Crystal & Symmetry & Functional & Volume per atom [Å³ per atom] \\
\hline
Ca2RhGa & R3m & r2SCAN+rVV10 & 28 \\
rhombohedral CsSn₂(AsO₄)₃ & R3̄c, no. 167 & r²SCAN & 15 \\